TlCuHfS3 (space group Cmcm)
functional: r2SCAN+rVV10
volume: 20.9 Å3/atom